Computed values

DFT-r2SCAN gives a defect pair of a substitutional phosphorus impurity at the nitrogen site and a substitutional germanium impurity at the gallium site in wurtzite GaN [P6₃mc, No. 186] (q = +1, point group Cs) a length of the defect's P-Ge bond of 2.173 Å and a net integrated spin magnetization of 0 μ_B.